Calculated properties

* hafnium (P6_3/mmc, #194), N_i center, p(N2) = 1 bar, compound formation neglected: RPBE on rescaled r2SCAN geometries (remark: the same calculation in r2SCAN missed its lab check on heats of solution; beyond the dilute limit, so only a formal value) log10 of the nitrogen solubility (atoms per host atom) at 100 °C 41.7, log10 of the nitrogen solubility (atoms per host atom) at 400 °C 21.1, log10 of the nitrogen solubility (atoms per host atom) at 800 °C 11.7
* titanium disilicide (Fddd, #70), N_i center, p(NH3) = p(H2) = 1 bar, assuming no compound formation: r2SCAN (remark: not checked against measurements) log10 of the nitrogen solubility (atoms per host atom) at 100 °C -15.8, log10 of the nitrogen solubility (atoms per host atom) at 400 °C -8.3, log10 of the nitrogen solubility (atoms per host atom) at 800 °C -4.6
* ruthenium (P6_3/mmc, #194), vacancy-trapped nitrogen, exposed to N2 gas at 1 bar, equilibrium vacancy population, compound formation suppressed: r2SCAN (remark: not checked against measurements) log10 of the nitrogen solubility (atoms per host atom) at 100 °C -49.9, log10 of the nitrogen solubility (atoms per host atom) at 400 °C -29.5, log10 of the nitrogen solubility (atoms per host atom) at 800 °C -19.9
* zirconium (P6_3/mmc, #194), vacancy-trapped nitrogen, exposed to NH3 and H2 at 1 bar each, equilibrium vacancy population, compound formation suppressed: PBEsol on rescaled r2SCAN geometries (remark: not checked against measurements; a site further from the vacancy may bind it more; beyond the dilute limit, so only a formal value) log10 of the nitrogen solubility (atoms per host atom) at 100 °C 7.8, log10 of the nitrogen solubility (atoms per host atom) at 400 °C 5.3, log10 of the nitrogen solubility (atoms per host atom) at 800 °C 4.3
* Ti (P63/mmc), N trapped at a vacancy, vacancies in equilibrium, under 1 bar of N2, if no compound forms: r2SCAN (remark: not checked against measurements; a site further from the vacancy may bind it more; beyond the dilute limit, so only a formal value) log10 of the nitrogen solubility (atoms per host atom) at 100 °C 20.2, log10 of the nitrogen solubility (atoms per host atom) at 400 °C 9.5, log10 of the nitrogen solubility (atoms per host atom) at 800 °C 4.6
* Ru2Al3 (I4/mmm, #139), N_i center, p(NH3) = p(H2) = 1 bar, assuming no compound formation: PBEsol on rescaled r2SCAN geometries (remark: not checked against measurements) log10 of the nitrogen solubility (atoms per host atom) at 100 °C -14.9, log10 of the nitrogen solubility (atoms per host atom) at 400 °C -7.9, log10 of the nitrogen solubility (atoms per host atom) at 800 °C -4.5
* Nb (Im-3m), N trapped at a vacancy, vacancies in equilibrium, under 1 bar of N2, if no compound forms: r2SCAN (remark: not checked against measurements; beyond the dilute limit, so only a formal value) log10 of the nitrogen solubility (atoms per host atom) at 100 °C 0.9, log10 of the nitrogen solubility (atoms per host atom) at 400 °C -0.9, log10 of the nitrogen solubility (atoms per host atom) at 800 °C -1.6
* molybdenum (Im-3m, #229), N_i center, p(NH3) = p(H2) = 1 bar, assuming no compound formation: r2SCAN+rVV10 on rescaled r2SCAN geometries (remark: the same calculation in r2SCAN missed its lab check on heats of solution) log10 of the nitrogen solubility (atoms per host atom) at 100 °C -13.6, log10 of the nitrogen solubility (atoms per host atom) at 400 °C -6.7, log10 of the nitrogen solubility (atoms per host atom) at 800 °C -3.3